Computed values

The (001) surface of rock salt scandium monophosphide [Fm3̄m, No. 225] (10.6 Å film) was studied in DFT-PBE, where its calculated band gap equals 0.00 eV. Experimentally, bulk ScP (Fm-3m) has a band gap of 1.1 eV.

Ga₃PAsSb [Cm, No. 8] was studied in PBE0@PBE, where its calculated band gap equals 1.79 eV.

InMg [Amm2, No. 38] was studied in DFT-PBE, where its calculated band gap equals 0.00 eV.

Within PBE0@PBE, the (001) surface of SnCdLa₂O₆ [P2₁/c, No. 14] (9.0 Å film) is found to have a calculated band gap of 4.01 eV.

Within revPBE, the (110) surface of AlAuLaMg [F4̄3m, No. 216] (12.7 Å film) is found to have a calculated band gap of 0.00 eV.

Within DFT-PBE, WTi3Se5S3 [P3m1] is found to have a calculated band gap of 0.00 eV.

AlGaSbP [Cm, No. 8] was studied in GW (G0W0 from PBE), where its calculated band gap equals 1.16 eV.

Within rSCAN, SnCu₆Ge [Pmm2, No. 25] is found to have a calculated band gap of 0.00 eV.

The (112̄0) surface of Hg₂SSe [P3m1, No. 156] (8.5 Å film) was studied in HSEsol, where its calculated band gap equals 1.62 eV.

Within HSE06@PBE, the (11-20) surface of MgZnSe2 [P3m1] (6.1 Å film) is found to have a calculated band gap of 3.46 eV.

The (111) surface of gold (Au) (14.2 Å film) was studied in rSCAN, where its calculated band gap equals 0.00 eV. Measurements on bulk Au (Fm-3m) find a band gap of 0 eV (a metal, no gap).

A sheet of CaH2O2 [P-3m1] (2 layers) was studied in PBE0@PBE, where its calculated band gap equals 6.07 eV.

Within HSE06@PBE, the (010) surface of Al₂Ga₃As₅ [Cm, No. 8] (8.1 Å film) is found to have a calculated band gap of 1.70 eV. Measurements on Al0.40Ga0.60As (alloy, F-43m) find a band gap of 1.92 eV (film, 296 K, band-edge photoluminescence peak energy, composition by AES).

Within DFT-HSE06, Al₂PAs [P3m1, No. 156] is found to have a calculated band gap of 2.40 eV.

ZnHgCd₂S₂Se₂ [Aem2, No. 39] was studied in DFT-r2SCAN, where its calculated band gap equals 0.84 eV.

The (110) surface of SnHfS₄ [Imma, No. 74] (5.1 Å film) was studied in GLLB-SC, where its calculated band gap equals 2.54 eV.